Crystal	Space group	System	Functional	Result
Rh3Sn2Bi	P6/mmm	-	DFT (r2SCAN)	volume 19.9 Å3/atom
orthorhombic KB3CN2	Amm2	neutral N vacancy, N-rich limit	DFT (r2SCAN)	energy of formation 6.90 eV
monoclinic YWO4(11-1) surface	P2/c	-	DFT (r2SCAN)	surface energy γ 0.83 J/m^2
Ni3B	Pnma	(031) surface, no spin	r2SCAN+rVV10	surface energy γ 2.85 J/m^2
hexagonal Ta2N	P-31m	isolated Li solute atom	DFT (r2SCAN)	solution energy of Li on the Ta site 0.55 eV; E_sol(Li_Ta) at the solubility limit 0.77 eV; Li_Ta defect relaxation volume ΔV_rel -2.5 Å3; Eb(Li_Ta–vacancy) -0.04 eV
hexagonal W26C27	P-6m2	-	DFT (r2SCAN)	calculated Eg 0.00 eV
Mg31Zn8RuO40	P4/mmm	interstitial H	the study of a defect (r2SCAN, against HSE06's band edges)	defect formation energy E_f (EF at midgap, most favorable chemical potentials) 3.31 eV
orthorhombic LiInSe2	-	-	r2SCAN+rVV10	volume 25.9 Å3/atom